| formula | symmetry | case | method | remark | result |
|---|---|---|---|---|---|
| Sn₂GaNb₅ | I4/mcm, #140 | after r2SCAN structural relaxation | PBEsol + Boltzmann transport with a constant relaxation time | the same calculation in r2SCAN missed its lab check on Hall coefficients for a constant mean free path | ordinary RH at 295 K (H ∥ a, low-field limit, negative if electron-like) 1.61 ×10⁻¹⁰ m³/C; ordinary Hall resistivity per unit field ρH/B at 295 K for weak B along c (negative for electron-like conduction) -17.9 ×10⁻¹⁰ m³/C; directionally averaged low-field Hall coefficient R0 at T = 295 K -4.89 ×10⁻¹⁰ m³/C |
| amorphous oxide of In and Zn in the atomic ratio 1:5 | - | O atom (bonded to 1 In and 3 Zn; 2.33 Å from the defect) at interstitial H (charge -1; as H on metal; nearest metals Zn at 1.6 Å, Zn at 1.7 Å, Zn at 2.7 Å, Zn at 2.8 Å and In at 2.8 Å) | r²SCAN | not checked against measurements; a learned potential made the glass; usually not the lowest form at this charge; without the cell's charged background, about 0.2 eV higher per unit of positive charge; with the core hole its sign may differ | O 1s BE shift (initial state only) vs. mean O BE of the defect-free film 0.01 eV; ΔEB(O 1s, initial state) with respect to the same site in the defect-free cell -0.57 eV |
| reactant complex of the gas-phase protolysis Ti(N(CH3)2)4 + HCOOH → Ti(N(CH3)2)3(HCOO) + HN(CH3)2 | - | singlet state | ωB97X-D3(BJ) | - | entropy with respect to the infinitely separated reactants (298 K, 1 bar) -173.3 J/(mol K); q_Hirshfeld (first reactant fragment) 0.12 e |
| the gas-phase dissociative electron attachment e⁻ + CClBr3 → CBr3 + Cl⁻ | - | - | PBE0-D3(BJ)//ωB97X-D3(BJ) | not checked against measurements | Eth (thermochemical, 0 K) -0.72 eV |
| Ni(CH₂CHCH₂)* → Ni(CH₂CHCH)* + H* on Al/Ni-terminated NiAl(110) | - | - | rev-vdW-DF2 | this method missed its lab check | transition-state energy relative to the adsorbed reactant 1.24 eV |
| amorphous InGaZnO₄ slab with 12.0 H adatoms per nm² on its originally bare surface | - | 1.16 nm² surface cell | r²SCAN+rVV10 | a rebuilt layer, which a real surface needn't reach; one patch of a glass that a learned potential made | E_HOMO of the slab's top half (vs. vacuum level) -5.37 eV; LUMO energy of the top half of the slab with respect to the vacuum level -3.49 eV |
| ISF on (111) in a chemically disordered fcc Ag₀.₈₃₃Mg₀.₁₆₇ alloy | - | no segregation | PBEsol on r²SCAN geometries | the same calculation in r2SCAN missed its lab check | stacking fault energy (SFE) 5.3 mJ/m² |
| clean TiN(100) | - | reaction [C2F3O2]* + MoCl5 → Cl* + [C2F3O2]MoCl4* at a full inhibitor layer of CF3COOH (bound by CF3COOH → C2O2F3* + ½ H2; 5.6 per nm²), A = 1.78 nm², P = 10 Pa | transition-state theory on r²SCAN+rVV10 | not checked against measurements; from a constrained structure, not a true saddle; the final products' energy is unknown; with estimated vibrations | log₁₀ of the net reaction rate per surface site (s⁻¹) at 250 °C, side reactions ignored -35.0; log₁₀ of the net reaction rate per surface site (s⁻¹) at 400 °C, side reactions ignored -27.7; log₁₀ of the net reaction rate per surface site (s⁻¹) at 550 °C, side reactions ignored -23.0 |
| neutral Ti atom interacting with a neutral Sr atom in vacuum | - | lowest-energy spin-unrestricted solution found | scalar-relativistic r²SCAN | - | net number of unpaired electrons at 0.6 Å 2; net number of unpaired electrons at 0.7 Å 0.00; net number of unpaired electrons at 0.8 Å 0.00; net number of unpaired electrons at 0.9 Å 2; net number of unpaired electrons at 1 Å 4; net number of unpaired electrons at 1.1 Å 4 |
| the gas-phase reaction Pt(PF3)4 → Pt(PF3)3 + PF3 | - | - | a collision-limit estimate on r²SCAN-D4//PBE0-D3(BJ) | not checked against measurements | upper limit of log10 k∞ (k∞ in s⁻¹) at 200 °C 7.0; upper limit of log10 k∞ (k∞ in s⁻¹) at 300 °C 9.5; upper limit of log10 k∞ (k∞ in s⁻¹) at 400 °C 11.2 |
| clean InP(110) | - | Hf atom (in Cl3Hf; bonded to 3 Cl, and to P of the surface) of the adsorbed product of the step HfCl4 → HfCl3* + Cl*, at a coverage of 0.68/nm² | PBEsol ΔSCF on r²SCAN+rVV10 geometries | not checked against measurements; the product may have lower forms; less sure, as electrons probably drifted into a level that the hole pulls down; less sure for a transition metal in a compound | Hf 4f7/2 BE shift from Hf with 4 bonded Cl neighbors in HfCl₄ vapor -2.18 eV |
| 4H-SiC | P6₃mc, #186 | oxygen in an interstitial position neighboring substitutional nitrogen on the carbon site, 4H polytype, charge 0, spin 1/2, on the quasi-cubic site of C, about Cs symmetry, nucleus: Si with 1 N at 1.81 Å and 3 C at 1.87 Å, 2.73 Å from the atom with the most spin | DD-PBE0 on HSE06 geometries | this charge is never the stable one | Voronoi spin population of the atom 0.059 electrons |